Compound	Space group	Method	net magnetization [μB/atom]
manganese iron oxide (Mn3Fe9O16)	P2_1/m, No. 11	r2SCAN+U	0.68